Compound, Symmetry, System, Method, Remark, Step dipole moment per period (positive if it lowers the work function) [D]
cobalt disilicide (CoSi2), -, "close-packed B-type step (triangular microfacet) on the (111) surface, unreconstructed fluorite lattice, single-height step modelled by a stepped (110) surface, terraces 4.3 Å across capped by a whole Si-Co-Si triple layer, third most favourable edge in PBEsol with chemical potentials halfway between their limits, 4-coordinate Co as the most undercoordinated atom, 1 Si atom missing per repeat compared with the bulk and terraces", LDA on rescaled PBEsol geometries, such dipoles came out smaller than the few measured ones, 0.311
copper (Cu), #225, "ledge along [010] on the (100)-oriented surface, unreconstructed, monatomic step, from vicinal (401), terrace width 7.1 Å", DFT-PBEsol, such dipoles came out smaller than the few measured ones, 0.106